First-principles data

Task: estimate the TASK result for oxygen interstitial near the heterointerface of an amorphous HfO2 film on amorphous InGa3Zn2O8 (located 0.2 Å from interface 1 within a-InGa3Zn2O8, at q = 0 bonded to 1 Hf + 1 O + 1 Zn, at q = -2 bonded to 1 Hf + 1 In + 1 Zn) (remark: one site in one model; shallow levels aren't counted; includes a wider rearrangement of the stack; the defect moves or rebonds away from this site; its depth differs with its charge).
Answer: lowest-formation-energy charge state with the Fermi level at the valence band edge of amorphous InGa3Zn2O8 0.00 e and defect charge state with the Fermi level at the conduction band edge of amorphous InGa3Zn2O8 -2 e

Task: estimate the DFT (r2SCAN) result for an O vacancy with added N near the interface of amorphous Al2O3 on amorphous InGa3Zn2O8 (0.8 Å into the amorphous InGa3Zn2O8 from interface 2) (remark: one site in one model; shallow levels aren't counted; the passivant doesn't stay bonded at the defect; includes a wider rearrangement of the stack; a more oxidized form may be more stable).
Answer: lowest-formation-energy charge state with the Fermi level at the valence band edge of amorphous InGa3Zn2O8 5 e